Calculated properties

CaAg2SiTe4 (I-42m) by PET-OMat-S+D3(BJ) (machine-learned potential) (remark: doubtful: it relaxed to a cell whose proportions differ from the given one's by over 8%) → bulk modulus 37 GPa